1. amorphous gallium-zinc oxide (1:1 Ga:Zn), Ga atom (bonded to 4 O; 2.81 Å from the defect) at interstitial H (charge -1; as H on metal; nearest metals Zn at 1.6 Å, Zn at 1.7 Å, Ga at 2.8 Å, Ga at 3.3 Å and Zn at 3.4 Å): LAK on r2SCAN geometries (remark: such values missed their lab check; a learned potential made the glass; usually not the lowest form at this charge; includes a lasting rearrangement of the glass) quadrupole coupling C_Q of ⁷¹Ga -11.0 MHz
2. amorphous In-Ga oxide (In:Ga = 1:5), Ga atom (bonded to 4 O at 1.82 to 1.87 Å) (the higher in coupling of 2 such), defect-free, quenched sample 3: r2SCAN with semicore states (remark: such values missed their lab check; a learned potential made the glass) quadrupole coupling C_Q of ⁷¹Ga 13.8 MHz
3. amorphous gallium-zinc oxide (2:1 Ga:Zn), Ga atom (bonded to 4 O; 3.93 Å from the defect) at interstitial H (charge -1; as a hydroxyl; nearest metals Zn at 2.3 Å, Ga at 2.4 Å, Ga at 2.5 Å, Zn at 2.6 Å and Ga at 3.3 Å): r²SCAN (remark: such values missed their lab check; a learned potential made the glass; it may ionize in a larger cell; metals trap two of the electrons) quadrupole coupling C_Q of ⁷¹Ga -14.3 MHz, field-gradient asymmetry η 0.60
4. amorphous gallium-zinc oxide (5:1 Ga:Zn), Ga atom (bonded to 4 O; 2.98 Å from the defect) at an O vacancy (charge 0; the missing O was bonded to 3 Ga; nearest metals Ga at 1.3 Å, Ga at 1.4 Å, Ga at 3.0 Å, Ga at 3.2 Å and Ga at 3.5 Å): LAK on r2SCAN geometries (remark: such values missed their lab check; a learned potential made the glass; includes a lasting rearrangement of the glass) quadrupole coupling C_Q of ⁷¹Ga 15.9 MHz